Simulation summary

At the PBEsol on HSE06 geometries level, Hf on La's site next to Hf on La's site in hexagonal La2O3 in P-3m1 (charge -1, spin 1/2, about C1 symmetry, nucleus: La with 7 O at 2.37 to 3.10 Å, with the most spin) (remark: this charge is never the stable one; the cell is far too small for this state; the isotropic part lacks core polarization) shows a ¹³⁹La isotropic hyperfine coupling constant of 63.1 MHz and a b(¹³⁹La) (A∥ = a_iso + 2b) of 7.79 MHz.